Simulation summary

With DFT (r2SCAN), we obtain for P<sub>Te</sub> (site 1 of 6) in a sheet of BiSbSc<sub>2</sub>Te<sub>6</sub> (1 in 12) (remark: doubtful) a VBM depth below vacuum of 5.99 eV.
Calculations on Mo<sub>2</sub>Sb<sub>3</sub> in C2/m with DFT (r2SCAN) yield a minimum atomic pair distance r<sub>min</sub> of 2.688 angstrom.
With BEEF-vdW, we obtain for S<sub>3</sub>SeTaTl<sub>3</sub> in R3m a theoretical largest gap near E<sub>F</sub> of 2.308 eV and a theoretical HOMO-LUMO gap of 2.308 eV.
Calculations on B<sub>4</sub>V<sub>3</sub> (010) in Immm (7.5 Å film) with hybrid DFT (HSE06) yield an E<sub>vac</sub> − E<sub>F</sub> of 4.64 eV.
Calculations on a (110)-oriented film of CrZn<sub>4</sub> (about 13 Å thick ({210} on the underlying cubic axes), with Ag for the outermost Zn) with DFT (r2SCAN) yield an E<sub>vac</sub> − E<sub>F</sub> of 4.13 eV.
With hybrid DFT (HSE06), we obtain for the (100) surface of InAl2As3 in Cmc21 (12.3 Å film) a surface energy σ of 0.69 J/m^2.
Calculations on Ca<sub>4</sub>MgTe<sub>5</sub> (11-20) in R-3m (6.6 Å film) with HSEsol yield a theoretical direct band gap of 1.544 eV.
With HISS, we obtain for PbS<sub>2</sub>Sn (010) in C2/m (4.1 Å film) an EA of 3.12 eV.
Calculations on a sheet of Cu2MoSe4 in I-42m (1 layer) with HSE12s (remark: doubtful: the run may have ended in a false, metastable or unconverged electronic or spin state) yield an EA of 4.34 eV.
Calculations on a neutral Te vacancy in Rb2NaLiTe2 in P-4m2 (24-atom cell) with DFT (r2SCAN) yield a theoretical largest gap near E<sub>F</sub> of 1.539 eV and a theoretical HOMO-LUMO gap of 0.925 eV.
Calculations on Ta substituting for Cu in delafossite CuAlO2 in R-3m (11.1% Ta) with DD-r2SCANH yield a theoretical HOMO-LUMO gap of 1.473 eV, a net magnetic moment of the simulation cell (spin only) of 2 μ_B and a largest local spin magnetic moment μ<sub>spin</sub> of 1.092 μ_B.
With hybrid DFT (HSE06), we obtain for F<sub>3</sub>Li<sub>2</sub>Rb (100) in I4/mmm (3.9 Å film) an EA of 0.85 eV.
With HSE06+D3(BJ), we obtain for a neutral W-on-Mo antisite in WMoSSe3 in P21/m (24-atom cell) a theoretical largest gap near E<sub>F</sub> of 1.386 eV and a theoretical HOMO-LUMO gap of 1.386 eV.
Calculations on Br<sub>S</sub> (site 7 of 8) in HfNbS<sub>8</sub>Sn<sub>2</sub> in P3m1 (1 in 24) with DFT (r2SCAN) (remark: doubtful: the cells may differ in a second way, such as a distortion that only some of them made, so their differences needn't come from the stated change) yield a D(E) averaged from about 0.4 eV below to about 0.4 eV above E<sub>F</sub> of 0.290 states/eV per atom.
With r2SCAN+D4, we obtain for F<sub>i</sub> (q = 0) in As<sub>3</sub>GaIn<sub>5</sub>P<sub>3</sub> in Cm (36-atom cell, from the pure elements) a defect formation enthalpy ΔH<sub>f</sub> of -2.31 eV.
Calculations on La<sub>3</sub>PtTe<sub>2</sub> (100) in I4/mmm (6.7 Å film) with DFT-PBEsol yield a surface energy σ of 0.84 J/m^2.